Crystal & Symmetry & System & Functional & Maximum O 1s XPS binding-energy difference ΔBE between sites (HSE06) [eV] \\
\hline
Al$_8$Ba$_4$O$_{15}$ & P6$_3$22 & element: O & HSE06, with a core hole & 0.42 \\
La12Sc7Ga12SbO48 & R-3 & element: O & HSE06, with a core hole & 0.19 \\
BiCu$_2$O$_6$P & Pnma & element: O & HSE06, with a core hole & 1.41 \\
Rh2O3(II)-type indium oxide & - & - & HSE06, with a core hole & 0.14 \\
TaIn$_3$O$_6$ & P312 & element: O & HSE06, with a core hole & 0.00 \\
Hf3Sb2O9 & C2 & element: O & HSE06, with a core hole & 0.90 \\